Relaxed structures from a DFT study of the aqueous cleavage of the Ge-Ge bond of Ge(GeH3)(OH)2-GeH3 (a cluster model of germanium) by OH⁻; 2 further explicit waters

They can include metastable forms and fragments. Learned potentials proposed many of the starting structures.

The reactants' complex (3 Ge, 13 H and 5 O atoms, charge -1, singlet), relaxed in B3LYP-D4 in a continuum of water:
21
pbc="F F F"
O 2.336 -0.533 0.598
Ge 0.774 0.256 -0.008
O -0.58 -0.668 0.647
Ge 0.906 2.496 0.97
Ge 0.787 0.106 -2.457
O -1.429 0.225 2.969
O -0.317 -3.269 0.34
O -2.69 -0.611 -0.956
H 2.444 -1.418 0.215
H -1.092 -0.116 2.079
H 0.938 2.414 2.512
H 2.17 3.244 0.495
H -0.328 3.325 0.558
H 0.945 -1.364 -2.905
H -0.541 0.642 -3.037
H 1.943 0.924 -3.073
H -0.806 0.926 3.209
H -0.414 -2.271 0.45
H -0.799 -3.472 -0.475
H -1.884 -0.618 -0.351
H -2.363 -0.219 -1.779

The products' complex (3 Ge, 13 H and 5 O atoms, charge -1, singlet), relaxed in B3LYP-D4 in a continuum of water:
21
pbc="F F F"
O 0.911 0.865 1.011
Ge 1.562 -0.481 0.137
O 3.246 -0.762 0.793
Ge 1.616 -0.327 -2.302
Ge -2.748 -0.225 -0.017
O -0.516 0.424 3.169
O 0.77 -2.048 0.673
O -0.164 2.747 -0.471
H -1.757 -0.346 -1.184
H 3.737 -1.407 0.259
H 0.188 -0.375 -2.871
H 2.428 -1.506 -2.872
H 2.286 0.995 -2.719
H -2.751 1.219 0.512
H -2.326 -1.185 1.111
H -4.163 -0.598 -0.497
H -1.3 -0.056 2.864
H 0.031 0.567 2.332
H -0.186 -2.029 0.508
H 0.24 2.01 0.092
H -1.103 2.517 -0.529

An intermediate (3 Ge, 13 H and 5 O atoms, charge -1, singlet), relaxed in B3LYP-D4 in a continuum of water:
21
pbc="F F F"
O -0.482 1.158 -2.274
Ge -0.38 0.615 -0.362
O -1.467 -0.851 -0.754
Ge -1.542 2.599 0.484
Ge 2.039 0.378 -0.646
O 1.221 -2.306 1.837
O -0.235 -0.136 1.502
O -0.06 -3.226 -0.489
H -1.342 1.558 -2.474
H -1.113 -0.253 1.898
H -2.562 2.222 1.585
H -2.304 3.366 -0.623
H -0.536 3.588 1.119
H 2.355 -0.776 -1.626
H 2.791 0.089 0.672
H 2.646 1.664 -1.253
H 2.131 -2.024 1.662
H -1.715 -0.776 -1.689
H 0.673 -1.465 1.737
H 0.468 -3.022 0.313
H -0.585 -2.401 -0.622

An intermediate (3 Ge, 13 H and 5 O atoms, charge -1, singlet), relaxed in B3LYP-D4 in a continuum of water:
21
pbc="F F F"
O 0.721 0.358 2.194
Ge 0.433 -0.527 0.667
O 0.905 0.664 -0.631
Ge 1.688 -2.616 0.65
Ge -0.847 -1.587 -3.099
O -0.793 2.654 2.294
O -1.37 -0.652 0.573
O -0.308 3.095 -0.358
H 0.129 2.219 -0.513
H 0.63 0.32 -1.511
H 2.469 -2.712 1.973
H 2.654 -2.593 -0.542
H 0.694 -3.779 0.53
H -1.983 -1.111 -2.049
H 0.05 -2.238 -1.932
H -0.062 -0.174 -2.999
H 0.163 1.175 2.265
H -1.726 2.425 2.419
H -1.635 -0.887 -0.342
H -0.712 2.88 1.332
H -1.098 3.083 -0.92
